Calculated properties

With r²SCAN+rVV10, we obtain for PtTe (#129) a modulus of rigidity (G) of 39 GPa and a Young's modulus of 97 GPa.

With r²SCAN+rVV10, we obtain for Na2LiSn3N3 (Cmc21) a B0 of 57 GPa.

Calculations on GeSbTi(001) (#129) with the study of adsorption in HSE06+D4 (starting from r²SCAN's structures) yield a ΔE_ads of Cl (HSE06-D4) of -0.77 eV.

Calculations on Zn₃Zr(311) (#221) with DFT (r2SCAN) (remark: perhaps lowered by a distortion) yield an E_surf of 1.6 J m⁻².

With r²SCAN+rVV10, we obtain for trigonal zirconium(IV) molybdate (#163) a computed band gap Eg of 3.5 eV.

Calculations on Be₈CaN₆ (#82) with DFT (r2SCAN) yield a net magnetic moment μ of 0.0 μB per atom.

With DFT (r2SCAN), we obtain for GeSi5N8 (Cc) a net magnetic moment μ of 0.0 μB per atom.

Calculations on HgTe₇ (#152) with r²SCAN+rVV10 yield a modulus of rigidity (G) of 15 GPa and a Young's modulus of 38 GPa.

Calculations on ordered CoGe₀.₅Si₀.₅(101) (#4) with DFT (r2SCAN) (remark: on (101), O next to Si, H to Co) yield a dissociative adsorption barrier of gas-phase H₂O (r2SCAN) of 0.27 eV, an energy barrier for H₂O dissociation from the molecularly adsorbed state (r²SCAN) of 0.54 eV, a r2SCAN TS energy for H₂O dissociation relative to the gas-phase molecule and clean surface of 0.27 eV and a dissociative chemisorption energy of H₂O with fragments on neighbouring sites at the r²SCAN level of -0.89 eV.

Calculations on Al₅Ni₂₉P₅ (#99) with DFT (r2SCAN) (remark: the magnetic order is undecided) yield a largest local moment of 0.97 μ_B, a μ_0M_s of 0.11 T, a magnitude of the spin polarisation of the Fermi-level density of states of 35 % and an energy by which FM order is favored over the best competing order of 0.0 meV per magnetic atom.

Calculations on CsNa2 (Fd-3m) with DFT (r2SCAN) yield a computed band gap Eg of 0.0 eV.

With DFT (r2SCAN), we obtain for NbCo4Zn4 (I4/mmm) a modulus of rigidity (G) of 62 GPa and a Young's modulus of 163 GPa.

Calculations on Ir₂SSnTe₂ (#4) with r²SCAN+rVV10 yield a mean atomic volume of 20 A^3/atom.

With r²SCAN+U+rVV10, we obtain for ilmenite-type O₃SnTi a net magnetic moment μ of 0.0 μB per atom.

With r²SCAN+rVV10, we obtain for OsSSb (#61) a density of 10.45 g/cm3 and a crystal binding energy relative to isolated atoms of 5.16 eV atom⁻¹. Measurements on OsSSb (arsenopyrite type, P21/c) find a density of 10.35 g/cm³ (298 K, X-ray density).

Calculations on Tb3BiO7 (Cmcm) with hybrid DFT (HSE06) yield a mean atomic volume of 14 A^3/atom.